Within PBEsol ΔSCF on r²SCAN geometries, a Si atom (bonded to 2 O at 1.66 to 1.76 Å, 1 N at 1.93 Å and 1 Ti at 2.56 Å; 2.9 Å from the defect's centre; 2.0 Å into the amorphous SiO2 from the electrode's outer plane) at H on O's site (2.0 Å into the amorphous SiO2 from the electrode's outer plane) in a stack of TiN(001)/amorphous SiO2/TiN(001) with an excess of 1.7 O atoms nm⁻² (remark: atoms' shifts narrowly missed their lab check; one small model of the interface; the oxide's binding energies are probably too high) is found to have a Si 2p CEBE (zero at E_F, scale calibrated to one measured line) of 101.50 eV.